First-principles data

We ran MS0 on a neutral Cd-on-Na antisite (site 2 of 2) in Na2CdSnCl6 (space group R3) (30-atom cell) and found that its net spin magnetic moment per cell is 1 μ_B and its largest on-site spin moment is 0.358 μ_B.

When neutral V_Cu in gadolinium copper antimonide Gd3Cu3Sb4 (space group I-43d, #220) (40-atom cell) is calculated with r2SCAN (remark: doubtful), the net spin magnetic moment per cell is 83.75 μ_B and the largest on-site spin moment is 7.064 μ_B.

We ran PBEsol on Pb_In in indium vanadium oxide In2V2O7 (space group C2/m, #12) (25% Pb) and found that its net spin magnetic moment per cell is 3 μ_B and its largest on-site spin moment is 0.652 μ_B.

When Y_Ca in cubic perovskite rubidium calcium hydride (1 in 8) is calculated with BLYP (remark: doubtful), the net spin magnetic moment per cell is 0.336 μ_B and the largest on-site spin moment is 0.106 μ_B.

When V substituting for Ag in chalcopyrite AgInS2 (space group I-42d) (10% V) is calculated with r2SCAN (remark: doubtful: the moment doesn't fit the electron count, so bands are partly filled on this k-mesh), the net spin magnetic moment per cell is 3.729 μ_B and the largest on-site spin moment is 2.635 μ_B.

When Ag_Zn (site 5 of 5) in Zn5CdS2Se4 (space group P1, #1) (1 in 10) is calculated with DD-RSH-CAM (remark: doubtful), the net spin magnetic moment per cell is 0.500 μ_B and the largest on-site spin moment is 0.058 μ_B.

We ran LDA on Pb substituting for In in NaMg2InSe4 (space group I-42m) (1 in 5) (remark: doubtful: the moment doesn't fit the electron count, so bands are partly filled on this k-mesh) and found that its net spin magnetic moment per cell is 0.754 μ_B and its largest on-site spin moment is 0.091 μ_B.

We ran r2SCAN+D3(BJ) on As substituting for Zn in ZnMoO4 (space group P2/c) (1 in 4) and found that its net spin magnetic moment per cell is 1 μ_B.

When neutral V_As (site 3 of 4) in AlGa2PAs2 (space group C2, #5) (48-atom cell) is calculated with TASK, the net spin magnetic moment per cell is 1 μ_B and the largest on-site spin moment is 0.280 μ_B.

When neutral H_i in AcCsSSe (space group R3m, #160) (28-atom cell) is calculated with DD-RSH-CAM (remark: doubtful), the net spin magnetic moment per cell is 1 μ_B.

We ran PBEsol on Bi_S (site 1 of 3) in ZrAg2Cs2S3Se (space group P1, #1) (1 in 12) and found that its net spin magnetic moment per cell is 1 μ_B and its largest on-site spin moment is 0.271 μ_B.

When Au_Si (site 2 of 5) in 15R-silicon carbide (1 in 20) is calculated with MS1, the net spin magnetic moment per cell is 0.997 μ_B and the largest on-site spin moment is 0.184 μ_B.

When Co_Cu in calcium copper oxide CaCu2O2 (space group I41/amd, #141) (25% Co) is calculated with r2SCAN, the net spin magnetic moment per cell is 2 μ_B and the largest on-site spin moment is 1.932 μ_B.

When In substituting for Fe in Rb3FeO3 (space group C2/m) (1 in 4) is calculated with vdW-DF-cx, the net spin magnetic moment per cell is 5 μ_B and the largest on-site spin moment is 3.752 μ_B.

We ran r2SCAN+rVV10 on As_Se (next to 1 Mn and 2 Pt) in a sheet of manganese platinum selenide MnPt2Se6 (1 in 18) (remark: doubtful: the moment doesn't fit the electron count, so bands are partly filled on this k-mesh) and found that its net spin magnetic moment per cell is 8.5 μ_B and its largest on-site spin moment is 3.407 μ_B.

When Sb_Sn in aluminum tin oxide Al2SnO5 (space group Cmcm, #63) (1 in 6) is calculated with PBEsol (remark: doubtful: the moment doesn't fit the electron count, so bands are partly filled on this k-mesh), the net spin magnetic moment per cell is 0.889 μ_B and the largest on-site spin moment is 0.152 μ_B.

When Ge_As in Na2KAsI6 (space group R3, #146) (1 in 4) is calculated with N12, the net spin magnetic moment per cell is 1.005 μ_B and the largest on-site spin moment is 0.147 μ_B.

We ran PBEsol on Fe_Al (site 3 of 3) in Al3In3P5Sb (space group Pm, #6) (1 in 6) (remark: doubtful: the moment doesn't fit the electron count, so bands are partly filled on this k-mesh) and found that its net spin magnetic moment per cell is 4.11 μ_B and its largest on-site spin moment is 3.020 μ_B.

We ran PBEsol on C substituting for N in CaSnN2 (space group I-42d) (1 in 16) and found that its net spin magnetic moment per cell is 1 μ_B and its largest on-site spin moment is 0.487 μ_B.

When neutral V_O in double perovskite IrLuBa2O6 (30-atom cell) is calculated with HSEsol, the net spin magnetic moment per cell is 6 μ_B and the largest on-site spin moment is 1.255 μ_B.

We ran r2SCAN on neutral V_In (next to 4 P) in ordered In0.4Al0.6P0.4Sb0.6 (space group Cm, #8) (30-atom cell) (remark: doubtful: the moment doesn't fit the electron count, so bands are partly filled on this k-mesh) and found that its net spin magnetic moment per cell is 1.224 μ_B and its largest on-site spin moment is 0.302 μ_B.

We ran vdW-DF2 on a neutral P vacancy (site 5 of 5) in Ba2P7Br (space group P21/m) (40-atom cell) and found that its net spin magnetic moment per cell is 1 μ_B and its largest on-site spin moment is 0.309 μ_B.

We ran LDA on Fe substituting for Pt (site 2 of 2) in HfSnPt2Se8 (space group P2/m) (1 in 4) and found that its net spin magnetic moment per cell is 1.926 μ_B and its largest on-site spin moment is 1.873 μ_B.

When Br_O (site 2 of 4) in α-strontium metatantalate (1 in 24) is calculated with PBEsol (remark: doubtful: the moment doesn't fit the electron count, so bands are partly filled on this k-mesh), the net spin magnetic moment per cell is 0.664 μ_B and the largest on-site spin moment is 0.096 μ_B.